Calculated properties

HSE06 gives ScHfIrCo in F-43m (+2% biaxial strain in the (110) plane) a calculated band-gap energy of 0.00 eV.
PBEsol predicts that monoclinic SrPdIn₃Ga intermetallic in Cm, monoclinic (-1.5% strain applied along the [010] axis) has a calculated band-gap energy of 0.00 eV.
r2SCAN predicts that HgZn3SeTe3 in Amm2 has a calculated band-gap energy of 0.47 eV.
HSEsol gives monoclinic Cr₂Ga₂SeS₅ in Cm, monoclinic (NM calculation) a calculated band-gap energy of 0.00 eV.
HSE12 gives orthorhombic CrSI in Pmmn, orthorhombic a calculated band-gap energy of 1.74 eV.
HSE06 predicts that FeCo3Ni3 in P63/m (-1.2% biaxial strain in the (0001) plane) has a calculated band-gap energy of 0.00 eV.
HSE06 predicts that trigonal MgBe₇S₅Se₃ in P3m1, trigonal has a calculated band-gap energy of 3.41 eV.
AM05 gives cubic gold germanide (Au₇Ge) in Fm-3m, cubic a calculated band-gap energy of 0.00 eV.
GLLB-SC gives monoclinic OsAsSe in P2₁/c, monoclinic a calculated band-gap energy of 1.46 eV.
PBEsol predicts that monoclinic Rh₃Co₄Ni intermetallic in Pm, monoclinic (sheared by +2.25% between the [100] and [010] axes) has a calculated band-gap energy of 0.00 eV.
r²SCAN+SOC gives orthorhombic YAuZn intermetallic in Pnma, orthorhombic a calculated band-gap energy of 0.00 eV.
PBEsol+DMFT gives TaW4MoN6 in P-6m2 (+3% biaxial strain in the (11-20) plane, other dimensions held) a calculated band-gap energy of 0.00 eV.